Computed values

compound, space group, functional, mixing energy relative to KSn2Se4 and KSn2S4 in the Cm structure [meV per atom]
K2Sn4Se5S3, P1, HSE06 hybrid DFT, 2.914